DFT results

compound; symmetry; case; lab value; functional; remark; result
HfSnPt₂Se₈; P2/m; -; -; HSE06; -; theoretical E_gap 0.84 eV
vacancy-ordered double perovskite cesium hexachloroplatinate; Fm3̄m; uniaxial strain ε = +0.8% along [110]; -; vdW-DF3-opt1; doubtful; CBM effective mass 0.72 m_e
AlSiGe₂C₃N; Pm; -; -; optB86b-vdW; -; theoretical E_gap 2.13 eV
MoCo4Al5; P4/mmm; -2.4% biaxial strain in the (001) plane; -; optPBE-vdW; doubtful; strain-induced change in total energy 4.052 meV/atom
CaAgGa₃; I4̄m2; -; -; r²SCAN+SOC; -; enthalpy of formation -0.41 eV per atom
Sr₃TiFe₂O₉; P4/mmm; uniaxial [110] strain of +1.6%, laterally clamped; -; PBEsol; -; magnetization M 0.44 Bohr magnetons per atom
MnCoF6; R-3; -; -; PBEsol+DMFT; not the ground state; "maximum PM-phase persistent d-shell moment 2.963 μB; instantaneous d-shell moment (maximum over sites) 3.076 μB"
MgScAg₂; P4/mmm; -; -; PET-OMat-S (machine-learned potential); -; "single-crystal elastic constant C44 37.94 GPa; Poisson's ratio from the Hill-averaged bulk and shear moduli 0.329; polycrystalline P-wave velocity 4.064 km s⁻¹; polycrystalline shear wave velocity 2.051 km s⁻¹; Debye temperature ΘD from the average sound velocity 254.0 K"
CuSiNS; R3m; -; -; r²SCAN; -; mean atomic volume 19.5 Å^3/atom
yttrium(III) selenide (Y₂Se₃); P3̄m1; +1.5% shear, axes [11̄00] and [0001]; -; PBEsol; doubtful; CBM effective mass 0.37 m_e
Mn₂Cu₉Sb; P4/mmm; under 1.5 GPa pressure; -; PBEsol+DMFT; -; theoretical E_gap 0.00 eV
CmPt2; Fd-3m; -; -; PBEsol; -; "lattice parameter a 7.629 Å; calculated density 19.06 g/cm³; average distance from each atom to its closest neighbor 2.852 Å; shortest bond length from curium to its first coordination sphere 3.163 Å; d_max (Cm to first-shell neighbours) 3.304 Å"
barium tetragermanate (BaGe₄O₉); P321; (112̄0) biaxial strain, ε = -1.6%; -; HSE06; -; theoretical smallest valence-to-conduction band gap at the same k-point 5.279 eV
Fe₄CoPd₂Ni; I4/mmm; (001) biaxial strain, ε = +2.4%; -; r²SCAN; -; theoretical E_gap 0.00 eV
C₁₂H₁₈Cd₂Cl₄N₆S₂; P1̄; -; -; B3PW91; -; theoretical E_gap 4.65 eV
Pb₂SnS₂Te; P3m1; -; -; TASK; doubtful; hole effective mass (harmonic mean over directions) 0.148 m_e
Co₂ScO₆; P3̄1m; -; -; optB86b-vdW+SOC; -; magnetization M 0.33 Bohr magnetons per atom
ordered Mg₃In₀.₅Al₀.₅; P4/mmm; -; -; r²SCAN; -; enthalpy of formation -0.05 eV per atom
PuPt; Pm3̄m; -; PuPt (CrB type, Cmcm): saturation moment per atom 0.1 μB (approximate, magnetization); PBEsol; -; magnetization M 2.70 Bohr magnetons per atom
lithium zinc arsenide (LiZnAs); P6₃mc; -; -; PET-OMat-S (machine-learned potential); -; enthalpy of formation -0.49 eV per atom
FeRh₂Ga₃; P4/mmm; -; -; HSE06; -; "density of states N(E) averaged over approximately EF ± 0.2 eV 0.180 states/eV per atom; Voigt–Reuss–Hill shear modulus 104.9 GPa; Young's modulus (Voigt–Reuss–Hill average) 270.1 GPa; single-crystal elastic constant C11 347.9 GPa; single-crystal elastic constant C12 142.6 GPa; single-crystal elastic constant C13 140.9 GPa"
La2CdPtO6; R-3; +2.4% uniaxial strain along [1-100], other dimensions held; -; evGW@r²SCAN; -; theoretical E_gap 3.98 eV
Y₆In₂O; Fm3̄m; -; -; PBEsol; -; bulk modulus 67 GPa
AlTeS; P2₁/c; -; -; revTPSS; doubtful; density of states N(E) averaged over approximately EF ± 0.4 eV 0.192 states/eV per atom
CuInTe2; Pmn21; +3% biaxial strain in the (001) plane; -; r²SCAN; -; "maximum distance from Cu to its first-shell neighbors 2.680 Å; strain along the (001) plane normal -3.731 %"
InCuFe₂S₄; I4̄2m; (001) biaxial strain, ε = +1.5%; -; PBEsol+DMFT; -; "maximum PM-phase persistent d-shell moment 2.899 μB; instantaneous d-shell moment (maximum over sites) 3.041 μB"
LiAl₂IO₆; R3; -; -; PET-OMat-S (machine-learned potential); -; "single-crystal elastic constant C44 43.06 GPa; Poisson's ratio from the Hill-averaged bulk and shear moduli 0.282; polycrystalline P-wave velocity 6.508 km s⁻¹; polycrystalline shear wave velocity 3.586 km s⁻¹; Debye temperature ΘD from the average sound velocity 545.6 K"
Ag2SrSnSe4; I-42m; -; -; HSE06; doubtful; theoretical smallest valence-to-conduction band gap at the same k-point 1.341 eV
1T-tin disulfide; -; +3.6% shear, axes [11̄00] and [112̄0]; -; TASK; -; CBM effective mass 0.50 m_e
LaAg2Al2; I4/mmm; -; -; SG4; -; enthalpy of formation -0.35 eV per atom
RhCo₂Ni₂Al₅; P4/mmm; -; -; HISS; -; bulk modulus 202 GPa
Mg₃WN₄; C2/m; -; -; HSEsol; -; theoretical smallest valence-to-conduction band gap at the same k-point 3.659 eV